Within the study of doping limits (r2SCAN+rVV10, against HSE06's band edges), Br2 Ga2 Ge1 Se2 (R3̄m) is found to have a p-type doping limit above the valence-band top of 0.07 eV.
Within r2SCAN meta-GGA, Cr1 S1 Se1 (Imma) is found to have a density of 4.57 g/cm³, an energy above competing phases of 144 meV/atom, a cohesive energy of 3.66 eV/atom and a states at Fermi level of 0.76 per eV per atom.
Within r2SCAN, against HSE06's band edges, a nickel atom occupying a copper lattice site (Ni(Cu)) in Ca1 Cu1 Hg1 O4 Y1 (P2/m) is found to have a defect's donor level, below the conduction-band bottom of 1.82 eV, a defect's acceptor level, above the valence-band top of 1.93 eV, a defect's deepest level, from the nearer band edge of 1.07 eV, a peak energy of the acceptor's emission of 1.20 eV and a defect's classical barrier to capture of 0.59 eV.
Within r2SCAN meta-GGA, the (2 1 0) facet of O2 Ti1 (Pm3̄m) is found to have a surface energy of 1.09 J/m². As measured, O2 Ti1 (rutile, P42/mnm) has a mean surface energy of 2.2 J/m² (anhydrous surface).
Mg9Zn2O10(OH)F (P21/m) was studied in r2SCAN+rVV10, where its density-of-states mass of the electrons equals 0.38 mₑ, its density-of-states mass of the holes equals 9.50 mₑ, its electrons' least distance to the next band, among the states near their edge equals 1.12 eV, its electron mass in the lightest direction equals 0.38 mₑ, its electron mass in the heaviest direction equals 0.39 mₑ and its distance from the electrons' edge to the other spin's equals 0.00 eV.
Ca1 F6 Sr2 (P3̄m1) was studied in HSE06 hybrid DFT, where its computed least direct gap equals 9.18 eV.
Within r2SCAN+rVV10, As2 Ca1 Sn2 (R3̄m) (NM calculation) is found to have a formation energy of -0.63 eV per atom.
Within r2SCAN meta-GGA, Mg5Ta4O15 (P1) is found to have a formation energy of -3.03 eV per atom.
ordered Cs₀.₅Li₀.₅BC₇ (Pmm2) was studied in r2SCAN meta-GGA, where its elongation of the equilibrium shape equals 1.07, its share of the equilibrium shape on its main form of face equals 78 % and its mean surface energy of the equilibrium shape equals 0.73 J/m².
Within r2SCAN meta-GGA, Ir1 Ni6 Sb1 (Fm3̄m) (remark: the magnetic order is undecided) is found to have a magnetic moment of 0.51 μB per atom.
Within r2SCAN meta-GGA, V9S (Cmcm) is found to have a density of 6.11 g/cm³, a cohesive energy of 4.74 eV/atom and a states at Fermi level of 1.118 per eV per atom.
2H-MoTe₂ (P6₃/mmc) was studied in r2SCAN+rVV10, where its shear modulus equals 30 GPa and its Young's modulus equals 71 GPa.
Within r2SCAN+rVV10, AgBeGaTe3 (Cm) is found to have a volume of 27.3 Å³ per atom.
Within r2SCAN meta-GGA, LiCu5Mg3Zn4Al4Se16 (P1) is found to have a volume of 22.5 Å³ per atom.
Within r2SCAN+rVV10, Zn3AsTe2 (Pbca) is found to have a volume of 23.9 Å³ per atom.
Interstitial H in Pb4TiO6 (Cc) was studied in the study of a defect in HSE06 (with r2SCAN's lattice and size correction), where its defect's acceptor level by HSE06, above the valence-band top equals 2.54 eV, its defect's deepest level by HSE06, from the nearer band edge equals 0.80 eV, its interstitial hydrogen's donor level below the conduction-band bottom, by HSE06 equals 0.80 eV and its formation energy of interstitial H⁺ at the valence-band top, from H2 gas, by HSE06 equals -1.47 eV.
alpha-FeP4 (P21/c) was studied in r2SCAN meta-GGA, where its density equals 4.16 g/cm³, its energy above competing phases equals 6 meV/atom and its cohesive energy equals 3.99 eV/atom. Experimentally, it has a density of 4.13 g/cm³ (monoclinic, 298 K, X-ray density).
Within r2SCAN meta-GGA, the (0 0 1) facet of Ta17 Zn5 (P2/m) is found to have an adsorption energy of whole H2O in r2SCAN of -0.40 eV.
The (1 1 1) facet of Ga16 Sb1 Y7 (Cm) (alternate slab termination) was studied in r2SCAN meta-GGA, where its surface energy equals 1.03 J/m².
GaSi4Te (R3m) was studied in HSE06 hybrid DFT, where its computed band gap equals 1.15 eV.
Within r2SCAN meta-GGA, C2 Ge2 Ta1 Ti2 (P3̄m1) is found to have a shear modulus of 117 GPa and a Young's modulus of 290 GPa.
Within r2SCAN+D4, Al(TeO3)(OH) (P21/m) is found to have an energy above competing phases of 23 meV/atom.
Within r2SCAN+rVV10, the (0 0 1) facet of Ga3 S1 Te2 (C2/m) is found to have an ionization energy of 5.32 eV.
Within r2SCAN+rVV10, In3AsSe3 (Cm) is found to have a binding energy of the indirect exciton with the ions' screening of 0.0089 eV, a binding energy of the lowest exciton with the ions' screening of 0.0089 eV, a radius of the lowest exciton with the ions' screening of 62.7 Å, a share by which the ions weaken the binding of the lowest exciton, be it direct or indirect of 53 % and a phonon energy under which nine tenths of the ions' screening lies of 31 meV.
The (0001) facet of Mo2 N1 (P6₃/mmc) was studied in r2SCAN meta-GGA, where its work function equals 5.57 eV. Experiment gives Mo2 N1 (phase not stated) a work function of 5.33 eV.
Within r2SCAN meta-GGA, a neutral vacant oxygen site (Vac(O)) in Na7 Nb8 O24 (R3) is found to have a change of the net moment by a vacancy of 0.00 μB.
Ba1 S1 Sb2 Sc2 Zr2 (I4/mmm) was studied in r2SCAN meta-GGA, where its bulk modulus equals 73 GPa.
Mn5Ga3 (Cmmm) was studied in r2SCAN meta-GGA, where its shear modulus equals 55 GPa and its Young's modulus equals 135 GPa.
Within r2SCAN meta-GGA, Fe6 Sn6 Zr1 (P6/mmm) is found to have a magnetic moment of 0.00 μB per atom.
The (1 0 1) facet of Al4 Au3 Zr2 (Cmce) was studied in RPBE, where its adsorption energy of O by RPBE equals -2.63 eV.
Al3 Nd5 O18 Ti3 (C2/m) was studied in HSE06 hybrid DFT, where its volume equals 11.3 Å³ per atom.
Within r2SCAN meta-GGA, the (2 1 1) facet of Ca2 Sn1 Te3 (I4/mmm) is found to have a surface energy of 0.41 J/m².